Calculated properties

Q: What does a mean-field microkinetic model on r2SCAN+rVV10//rev-vdW-DF2 (worse than guessing on published processes) give for thermal ALD of Co on Co(0001) using Co(CO)₃(NO) and CH₃OH (doses: 10 Pa for 2 s then 100 Pa for 10 s, with 5 s purges) (remark: this model missed its lab check; the model has no sink for the precursor's carbon, so any that stays limits growth; self-limited growth)?
A: The net Co growth per cycle (200 °C) is 28 atoms/nm².

Q: What does a mean-field microkinetic model on rev-vdW-DF2 (worse than guessing on published processes) give for the CoCp(CO)2/SiH₃Cl thermal ALD process for CoSi₂ on Co/Si-terminated CoSi₂(110) (doses: 10 Pa for 2 s then 100 Pa for 10 s, with 5 s purges) (remark: this model missed its lab check; the precursor already loosens a ligand as it lands; the model has no sink for the precursor's carbon, so any that stays limits growth; saturation is unsure, as dense layers rebuild the surface; no growth of CoSi2, with solid C favoured; that may be false, as this functional puts deposition too far uphill)?
A: The net Co growth per cycle (100 °C) is 0.00 atoms/nm², the net Si growth per cycle (100 °C) is 0.00 atoms/nm², the net Co growth per cycle (200 °C) is 0.00 atoms/nm², the net Si growth per cycle (200 °C) is 0.00 atoms/nm², the net Co growth per cycle (300 °C) is 0.00 atoms/nm² and the net Si growth per cycle (300 °C) is 0.00 atoms/nm².